Calculated properties

- C (space group Fd-3m), Al on C's site next to a vacancy of C, charge 0, spin 1/2, about Cs symmetry, nucleus: C with 3 C at 1.51 to 1.52 Å and 1 Al at 2.06 Å, 2.73 Å from the atom with the most spin, mean of 2 alike: DD-PBE0 on HSE06 geometries isotropic ¹³C hyperfine coupling a 58.9 MHz, axial ¹³C hyperfine coupling b (A∥ = a + 2b) 21.3 MHz, net spin on the atom (in its Voronoi cell) 0.188 electrons
- a-In–Ga–Zn–O with cation ratio In:Ga:Zn = 1:4:1, Zn atom (bonded to 4 O at 1.87 to 2.12 Å), defect-free, quenched sample 4: DFT (r2SCAN) (remark: such values missed their lab check; a learned potential made the glass) quadrupole coupling C_Q of ⁶⁷Zn 28.8 MHz, field-gradient asymmetry η 0.67
- antiparallel bilayer of CdI₂-type ZnCl₂ on PtS₂ with AbC AcB stacking, sites lettered from the bottom, anions in capitals, strained to a common lattice: DFT-LDA (remark: not checked against measurements) interlayer spacing between the facing atomic planes 2.913 Å, electrostatic potential step (vacuum above minus below) 257.0 mV, interlayer shear mode of rigid layers 18.5 cm-1, interlayer breathing mode of rigid layers 31.4 cm-1
- SiO₂ (amorphous, surface OH: 4.1 nm⁻²), band of the O-H stretch of hydrogen-bonded OH bonded to Si (the 2nd highest in wavenumber of 3 such; one mode per cell) at the reacting site after the step O-H* + SiMe3(OEt) → O-SiMe2(OEt)* + CH4, 1.5 nm² cell: r2SCAN+rVV10 (remark: such values missed their lab check in r2SCAN+rVV10; one small patch, and a learned potential made the glass; the product may have lower forms; rough for a hydrogen-bonded group) anharmonic wavenumber (Morse estimate) 3127 cm-1
- a-In–Ga–Zn–O with cation ratio In:Ga:Zn = 10:1:1, O atom (of a hydroxyl; neighbours In at 2.01 Å (which has 5 O), In at 2.16 Å (6 O), In at 2.49 Å (5 O); H at 1.043 Å; 1.04 Å from the defect) at interstitial H (charge +1; as a hydroxyl; nearest metals In at 2.5 Å, In at 2.6 Å, In at 2.6 Å, In at 2.7 Å and In at 3.2 Å), 1 eV broadening, energy scale calibrated to ZnO's measured peak: r2SCAN with a full core hole (remark: such values missed their lab check; a learned potential made the glass) onset of the O K-edge absorption (where the cross-section reaches 0.25 Mb) 532.49 eV, centroid of the O K-edge absorption (over 528 to 548 eV) 539.94 eV, peak energy of the O K-edge absorption (1st of 2 peaks) 533.9 eV, peak energy of the O K-edge absorption (2nd of 2 peaks) 541.0 eV
- In-Ga-O in the amorphous phase (In:Ga at. ratio 3:1), O atom (bonded to 4 In; 3.65 Å from the defect) at interstitial H (charge +1; as a hydroxyl; nearest metals In at 2.4 Å, In at 2.6 Å, Ga at 2.8 Å, In at 2.8 Å and In at 3.0 Å): DFT (r2SCAN) (remark: such values missed their lab check; a learned potential made the glass; includes a lasting rearrangement of the glass; the sign means little, as η is near 1) quadrupole coupling C_Q of ¹⁷O -2.80 MHz, field-gradient asymmetry η 0.95
- MoSi2 (space group I4/mmm), Co on Mo's site: optB86b-vdW on r2SCAN geometries (remark: not checked against measurements; may not be converged with the cell's size) solution energy (against bulk Co and bulk Mo) 1.81 eV
- aqueous conversion of [Ba(C10H12N2O8)(H2O)2]²⁻ (roughly dodecahedral, singlet, ligand bound by 2 amine N and 4 carboxyl O) to [Ba(C10H12N2O8)]²⁻ (pentagonal pyramidal, singlet, ligand bound by 2 amine N and 4 carboxyl O), balanced by liquid water; ligand, in any protonation state: ethylenediaminetetraacetate: LC-ωPBE-D3(BJ)/SMD//B3LYP-D4 with no outer waters (remark: not checked against measurements) standard Gibbs energy change at 25 °C -2.0 kJ/mol
- β-Si₃N₄(0001) with a mixed termination of 6.0 NH and 6.0 Cl per nm², etch step (*N)SiCl3 + HCl(g) → *NH + SiCl4(g) (HCl breaking the last Si-N back bond; once the site has reacted with 2 HCl), 1.50 nm² cell: r2SCAN+rVV10 (remark: includes the strain of a crowded layer) Si-Cl distance at the transition state (a bond that the reaction forms) 3.13 Å, N-H distance at the transition state (a bond that the reaction forms) 1.45 Å, Cl-H distance at the transition state (a bond that the reaction breaks) 1.49 Å, Si-N distance at the transition state (a bond that the reaction breaks) 1.84 Å, lower bound on the transition state's imaginary frequency 649 cm-1
- gaseous SiBr(OCH3)3: ωB97X-D3(BJ) dipole moment 0.18 D
- product complex for the gas-phase ligand-exchange reaction WOCl₄ + In(CH₃)₃ → WO(CH₃)Cl₃ + In(CH₃)₂Cl, singlet: ωB97X-D3(BJ) In-Cl distance (bond that the reaction forms) 2.52 Å, In-Cl Mayer bond order (bond that the reaction forms) 0.49
- thermal ALD of Cu on Cu(111) with an Cu(hfac)2 half-cycle followed by an Al(CH₃)₃ half-cycle, doses: 10 Pa for 2 s then 100 Pa for 10 s, with 5 s purges, hfac: hexafluoroacetylacetonate: a mean-field microkinetic model on RPBE//rev-vdW-DF2 (worse than guessing on published processes) (remark: this model missed its lab check; the precursor already loosens a ligand as it lands; the model has no sink for the precursor's carbon, so any that stays limits growth; no growth of Cu, with solid Cu9Al4 favoured; that may be false, as this functional puts deposition too far uphill; the co-reactant alone keeps depositing its own metal) net Cu growth per cycle (400 °C) 0.00 atoms/nm²